Compound & Space group & System & Method & Remark & ΔE$_{sub}$ [eV] \\
\hline
orthorhombic Pt$_{2}$PdGe & Fmmm, No. 69 & Fe incorporated on the Pt sublattice (13-fold site), 1/16 substitution & HSE06 & doubtful: it includes the strain energy of another functional's geometry & 0.22 \\
cubic Cu$_{3}$N & - & Ag incorporated on the Cu sublattice, 1/24 substitution & PBEsol & - & 0.78 \\